DFT results

[MS-PBEl] TaMo2 (space group Cmcm, #63), in the unit cell of WMo2: DOS near EF (about ±0.2 eV) = 0.480 states/eV per atom